Computed values

r2SCAN-L predicts that CdHg3Se3Te (Amm2) has a theoretical band gap of 0.0 eV.

DFT (PBEsol) gives CsTlIn2ICl3 (P1) (P1-type order, 45% pairs of dissimilar atoms) a bulk modulus of 11 GPa.

MACE-MPA-0 (machine-learned potential) predicts that RuCo4Al5 (Cmmm) (-2.4% biaxial strain in the (001) plane) has an energy relative to the unstrained cell of 14.43 meV/atom and a mean in-plane stress, positive in tension of -8.012 GPa.

DFT (PBEsol) predicts that NaAsF4 (Pmn21) has a volume of 12 Å³ per atom.

optPBE-vdW gives NiSi (Pmmn) (+3.6% shear strain between [010] and [100]) a density of states within about 0.2 eV of the Fermi level of 0.314 states/eV per atom, a mean Fermi velocity of 5.619 10⁵ m/s, an energy relative to the unstrained cell of 5.077 meV/atom and a shear stress of 3.798 GPa.

DFT (PBEsol) gives MgPbSSe (R3m) (-1.2% uniaxial strain along [0001]) a volume of 23 Å³ per atom.

HSE06 hybrid DFT gives Cs2NaScCl6 double perovskite (Fm-3m) (+2% isotropic strain within the (001) plane) a density of 2.965 g/cm³, a mean distance to the nearest neighbour of 2.778 Å, a shortest distance from Sc to its first shell of neighbours of 2.487 Å, a longest distance from Sc to its first shell of neighbours of 2.509 Å and a strain normal to the (001) plane of -1.175 %.

r2SCAN+D3(BJ) gives zinc tin nitride (ZnSnN2) (R3m) (starting from the monoclinic Cm structure) an energy relative to the R3m structure of 0.13 meV/atom.

PBEsol+SOC gives intermetallic PuNi5 (P6/mmm) (+0.5% isotropic strain within the (0001) plane) a net magnetic moment of 0.5 μB per atom.

DFT (PBEsol) gives intermetallic Au8Zn3 (C2/m) a bulk modulus of 155 GPa.

WC predicts that HgPbSTe (R3m) has a theoretical band gap of 0.2 eV.

HSE06 hybrid DFT gives ScHfSn (P4/nmm) a theoretical band gap of 0.0 eV.

MS-PBEl gives Hf3GeO8 (I-42m) a volume of 11 Å³ per atom.

MACE-MPA-0 (machine-learned potential) gives MgMn2B2 (I4/mmm) a lowest optical phonon at the zone centre (negative if imaginary) of 119.5 cm⁻¹.

OFR2 predicts that RhAl3 (P63/mmc) has a density of states within about 0.2 eV of the Fermi level of 0.193 states/eV per atom.

DFT (PBEsol) predicts that barium hafnium phosphide (BaHfP2) (P4/nmm) has a volume of 27 Å³ per atom.